DFT results

WC (space group #187), vacancy-assisted yttrium migration, W sublattice, paired with V_W, rich limits at the elemental references or the onset of spontaneous vacancy formation, other compounds not considered / PBEsol on r2SCAN geometries (remark: the same calculation in r2SCAN missed its lab check; may not be converged with the cell's size; diffusion in real samples may be far faster) / W-rich activation energy for diffusion via equilibrium vacancies: 9.75 eV / C-rich activation energy for diffusion via equilibrium vacancies: 9.26 eV
AlOs (space group #221), vacancy-assisted manganese migration, Os sublattice, paired with V_Os, rich limits at the elemental references or the onset of spontaneous vacancy formation, other compounds not considered / PBEsol on r2SCAN geometries (remark: the same calculation in r2SCAN missed its lab check; an upper bound; diffusion in real samples may be far faster) / Os-rich activation energy for diffusion via equilibrium vacancies: 4.33 eV / Al-rich activation energy for diffusion via equilibrium vacancies: 3.63 eV
V2N (space group #162), vacancy-assisted gallium migration, substitutional on the V site, paired with a V vacancy, chemical potentials limited by the elemental phases or spontaneous vacancy formation, competing compounds neglected / RPBE on r2SCAN geometries (remark: the same calculation in r2SCAN missed its lab check; diffusion in real samples may be far faster) / V-rich activation energy for diffusion via equilibrium vacancies: 4.78 eV / N-rich activation energy for diffusion via equilibrium vacancies: 3.50 eV
Ti3SiC2 (space group P63/mmc), Sn migration by the vacancy mechanism, on Si's site, paired with a vacancy of Si / optB86b-vdW on r2SCAN geometries (remark: the same calculation in r2SCAN missed its lab check; diffusion in real samples may be far faster) / equilibrium-vacancy diffusion activation energy with μ_Si set to bulk Si: 3.13 eV
MoC (space group #187), vacancy-assisted zirconium migration, Mo sublattice, paired with V_Mo, rich limits at the elemental references or the onset of spontaneous vacancy formation, other compounds not considered / r2SCAN meta-GGA (remark: this method missed its lab check; diffusion in real samples may be far faster) / Mo-rich activation energy for diffusion via equilibrium vacancies: 8.48 eV / C-rich activation energy for diffusion via equilibrium vacancies: 8.05 eV
TaTiN2 (space group #141), vacancy-assisted zinc migration, ordered alloy, substitutional on the N site, paired with a N vacancy / PBEsol on r2SCAN geometries (remark: the same calculation in r2SCAN missed its lab check; diffusion in real samples may be far faster) / Ea for diffusion, equilibrium cv, vs. N2: 4.58 eV
Al3Ni2 (space group #164), vacancy-assisted magnesium migration, starting pair Mg_Ni–V_Ni, lowest pair with Mg at Al's site, elemental or spontaneous-vacancy rich limits, no competing compounds / r2SCAN meta-GGA (remark: this method missed its lab check; an upper bound; diffusion in real samples may be far faster) / Ni-rich activation energy for diffusion via equilibrium vacancies: 4.03 eV / Al-rich activation energy for diffusion via equilibrium vacancies: 2.43 eV
AlMo3 (space group #223), vacancy-assisted silver migration, Mo sublattice, paired with V_Mo, rich limits at the elemental references or the onset of spontaneous vacancy formation, other compounds not considered / PBEsol on r2SCAN geometries (remark: the same calculation in r2SCAN missed its lab check; an upper bound; diffusion in real samples may be far faster) / Mo-rich activation energy for diffusion via equilibrium vacancies: 5.68 eV / Al-rich activation energy for diffusion via equilibrium vacancies: 5.37 eV
Zr (space group #194), vacancy-assisted tin migration, on the Zr sublattice, in a pair with one Zr vacancy / optB86b-vdW on r2SCAN geometries (remark: the same calculation in r2SCAN missed its lab check on differences between solutes) / activation energy of diffusion with equilibrium vacancies: 2.96 eV / Ea for diffusion at constant cv: 0.79 eV
NbSi2 (space group #180), vacancy-assisted gold migration, Si sublattice, paired with V_Si, rich limits at the elemental references or the onset of spontaneous vacancy formation, other compounds not considered / RPBE on r2SCAN geometries (remark: the same calculation in r2SCAN missed its lab check; diffusion in real samples may be far faster) / Nb-rich activation energy for diffusion via equilibrium vacancies: 2.12 eV / Si-rich activation energy for diffusion via equilibrium vacancies: 2.91 eV
Ti2CN (space group #141), vacancy-assisted platinum migration, ordered alloy, substitutional on the Ti site, paired with a Ti vacancy / r2SCAN meta-GGA (remark: this method missed its lab check; diffusion in real samples may be far faster) / equilibrium-vacancy diffusion activation energy with μ_Ti set to bulk Ti: 8.82 eV
Ni2Si (space group #62), vacancy-assisted silver migration, Ni-substitutional, in a pair with V_Ni, axes chosen so that c > a > b, rich limits at Δμi = 0 or zero vacancy formation energy, whichever is reached first, without other compounds / RPBE on r2SCAN geometries (remark: the same calculation in r2SCAN missed its lab check; diffusion in real samples may be far faster) / Ni-rich activation energy for diffusion via equilibrium vacancies: 2.03 eV / Si-rich activation energy for diffusion via equilibrium vacancies: 1.26 eV
Al2Au (space group #225), vacancy-assisted palladium migration, Al sublattice, paired with V_Al, rich limits at the elemental references or the onset of spontaneous vacancy formation, other compounds not considered / PBEsol on r2SCAN geometries (remark: the same calculation in r2SCAN missed its lab check; diffusion in real samples may be far faster) / Au-rich activation energy for diffusion via equilibrium vacancies: 2.02 eV / Al-rich activation energy for diffusion via equilibrium vacancies: 2.70 eV
TaN (space group #189), vacancy-assisted ruthenium migration, Ta sublattice, paired with V_Ta, rich limits at the elemental references or the onset of spontaneous vacancy formation, other compounds not considered / optB86b-vdW on r2SCAN geometries (remark: the same calculation in r2SCAN missed its lab check; may not be converged with the cell's size; diffusion in real samples may be far faster) / Ta-rich activation energy for diffusion via equilibrium vacancies: 6.35 eV / N-rich activation energy for diffusion via equilibrium vacancies: 3.67 eV
NbN (space group #187), vacancy-assisted silver migration, Nb sublattice, paired with V_Nb, rich limits at the elemental references or the onset of spontaneous vacancy formation, other compounds not considered / PBEsol on r2SCAN geometries (remark: the same calculation in r2SCAN missed its lab check; diffusion in real samples may be far faster) / Nb-rich activation energy for diffusion via equilibrium vacancies: 5.83 eV / N-rich activation energy for diffusion via equilibrium vacancies: 3.17 eV
ZrSi2 (space group Cmcm), Ti migration by the vacancy mechanism, on Zr's site, paired with a vacancy of Zr, axes c < a < b, rich limits set by the pure elements or spontaneous vacancies, ignoring other compounds / RPBE on r2SCAN geometries (remark: the same calculation in r2SCAN missed its lab check; diffusion in real samples may be far faster) / Zr-rich activation energy for diffusion via equilibrium vacancies: 7.62 eV / Si-rich activation energy for diffusion via equilibrium vacancies: 5.96 eV
Hf (space group #194), vacancy-assisted rhenium migration, on the Hf sublattice, in a pair with one Hf vacancy / r2SCAN meta-GGA (remark: this method missed its lab check on differences between solutes) / activation energy of diffusion with equilibrium vacancies: 3.33 eV / Ea for diffusion at constant cv: 0.81 eV
HfB2 (space group P6/mmm), Nb migration by the vacancy mechanism, on Hf's site, paired with a vacancy of Hf, rich limits set by the pure elements or spontaneous vacancies, ignoring other compounds / RPBE on r2SCAN geometries (remark: the same calculation in r2SCAN missed its lab check; may not be converged with the cell's size; diffusion in real samples may be far faster) / Hf-rich activation energy for diffusion via equilibrium vacancies: 10.82 eV / B-rich activation energy for diffusion via equilibrium vacancies: 7.88 eV
AlRu (space group #221), vacancy-assisted bismuth migration, Ru sublattice, paired with V_Ru, rich limits at the elemental references or the onset of spontaneous vacancy formation, other compounds not considered / PBEsol on r2SCAN geometries (remark: the same calculation in r2SCAN missed its lab check; may not be converged with the cell's size; an upper bound; diffusion in real samples may be far faster) / Ru-rich activation energy for diffusion via equilibrium vacancies: 4.02 eV / Al-rich activation energy for diffusion via equilibrium vacancies: 2.77 eV
NbC (space group #225), vacancy-assisted gallium migration, C sublattice, paired with V_C, rich limits at the elemental references or the onset of spontaneous vacancy formation, other compounds not considered / optB86b-vdW on r2SCAN geometries (remark: the same calculation in r2SCAN missed its lab check; diffusion in real samples may be far faster) / Nb-rich activation energy for diffusion via equilibrium vacancies: 2.86 eV / C-rich activation energy for diffusion via equilibrium vacancies: 2.98 eV
TiSi2 (space group #63), silicon vacancy migration, self-diffusion, cell axes ordered a < c < b, chemical potentials bounded by the elemental phases or by the onset of spontaneous vacancy formation, other compounds not considered / RPBE on r2SCAN geometries (remark: the same calculation in r2SCAN missed its lab check; diffusion in real samples may be far faster) / Ti-rich activation energy for diffusion via equilibrium vacancies: 0.79 eV / Si-rich activation energy for diffusion via equilibrium vacancies: 1.47 eV
AlTi2N (space group #194), vacancy-assisted lanthanum migration, on the Al sublattice, in a pair with one Al vacancy / r2SCAN meta-GGA (remark: this method missed its lab check; diffusion in real samples may be far faster) / equilibrium-vacancy diffusion activation energy with μ_Al set to bulk Al: 3.36 eV
Al3Ru2 (space group #139), vacancy-assisted silicon migration, Al sublattice, paired with V_Al, rich limits at the elemental references or the onset of spontaneous vacancy formation, other compounds not considered / PBEsol on r2SCAN geometries (remark: the same calculation in r2SCAN missed its lab check; diffusion in real samples may be far faster) / Ru-rich activation energy for diffusion via equilibrium vacancies: 3.17 eV / Al-rich activation energy for diffusion via equilibrium vacancies: 4.29 eV
MoSi2 (space group I4/mmm), Be migration by the vacancy mechanism, on Si's site, paired with a vacancy of Si, rich limits set by the pure elements or spontaneous vacancies, ignoring other compounds / PBEsol on r2SCAN geometries (remark: the same calculation in r2SCAN missed its lab check; may not be converged with the cell's size; diffusion in real samples may be far faster) / Mo-rich activation energy for diffusion via equilibrium vacancies: 2.71 eV / Si-rich activation energy for diffusion via equilibrium vacancies: 3.62 eV
MoN (space group #62), vacancy-assisted yttrium migration, on the Mo site, paired with a V_Mo, axes b < c < a, rich limits from the pure elements or spontaneous vacancy formation, competing phases ignored / r2SCAN meta-GGA (remark: this method missed its lab check; the perfect host can distort, which makes this less sure; a structure wasn't relaxed in its final electronic state; diffusion in real samples may be far faster) / Mo-rich activation energy for diffusion via equilibrium vacancies: 3.42 eV / N-rich activation energy for diffusion via equilibrium vacancies: 2.39 eV
TiSi (space group Pnma), Cd migration by the vacancy mechanism, on Si's site, paired with a vacancy of Si, axes b < c < a, rich limits set by the pure elements or spontaneous vacancies, ignoring other compounds / PBEsol on r2SCAN geometries (remark: the same calculation in r2SCAN missed its lab check; an upper bound; diffusion in real samples may be far faster) / Ti-rich activation energy for diffusion via equilibrium vacancies: 4.25 eV / Si-rich activation energy for diffusion via equilibrium vacancies: 5.96 eV
AlRh (space group #221), vacancy-assisted antimony migration, Al sublattice, paired with V_Al, rich limits at the elemental references or the onset of spontaneous vacancy formation, other compounds not considered / PBEsol on r2SCAN geometries (remark: the same calculation in r2SCAN missed its lab check; an upper bound; diffusion in real samples may be far faster) / Rh-rich activation energy for diffusion via equilibrium vacancies: 1.63 eV / Al-rich activation energy for diffusion via equilibrium vacancies: 3.56 eV
HfN (space group #225), vacancy-assisted rhodium migration, N sublattice, paired with V_N, rich limits at the elemental references or the onset of spontaneous vacancy formation, other compounds not considered / RPBE on r2SCAN geometries (remark: the same calculation in r2SCAN missed its lab check; diffusion in real samples may be far faster) / Hf-rich activation energy for diffusion via equilibrium vacancies: 2.96 eV / N-rich activation energy for diffusion via equilibrium vacancies: 3.73 eV
Al2Pt (space group #225), vacancy-assisted iridium migration, Al sublattice, paired with V_Al, rich limits at the elemental references or the onset of spontaneous vacancy formation, other compounds not considered / PBEsol on r2SCAN geometries (remark: the same calculation in r2SCAN missed its lab check; diffusion in real samples may be far faster) / Pt-rich activation energy for diffusion via equilibrium vacancies: 2.39 eV / Al-rich activation energy for diffusion via equilibrium vacancies: 3.69 eV
Ti2N (space group #136), vacancy-assisted rhenium migration, Ti sublattice, paired with V_Ti, rich limits at the elemental references or the onset of spontaneous vacancy formation, other compounds not considered / r2SCAN meta-GGA (remark: this method missed its lab check; diffusion in real samples may be far faster) / Ti-rich activation energy for diffusion via equilibrium vacancies: 7.13 eV / N-rich activation energy for diffusion via equilibrium vacancies: 4.93 eV
RhSi (space group Pnma), Y migration by the vacancy mechanism, on Rh's site, paired with a vacancy of Rh, axes b < a < c, rich limits set by the pure elements or spontaneous vacancies, ignoring other compounds / PBEsol on r2SCAN geometries (remark: the same calculation in r2SCAN missed its lab check; may not be converged with the cell's size; an upper bound; diffusion in real samples may be far faster) / Rh-rich activation energy for diffusion via equilibrium vacancies: 3.93 eV / Si-rich activation energy for diffusion via equilibrium vacancies: 2.16 eV
W (space group #223), vacancy-assisted germanium migration, on the W sublattice, in a pair with one W vacancy / optB86b-vdW on r2SCAN geometries (remark: the same calculation in r2SCAN missed its lab check on differences between solutes) / activation energy of diffusion with equilibrium vacancies: 5.86 eV / Ea for diffusion at constant cv: 2.25 eV